Calculated properties

| formula | space group | method | result |
|---|---|---|---|
| NbV3B4 | Cm | r2SCAN | D(E) averaged from about 0.4 eV below to about 0.4 eV above EF 0.307 states/eV per atom; NbB–VB mixing energy (Cmcm endmembers as reference) 51.79 meV atom⁻¹ |
| Au2Cu4Sn5Bi | P3m1 | HISS | D(E) averaged from about 0.4 eV below to about 0.4 eV above EF 0.300 states/eV per atom |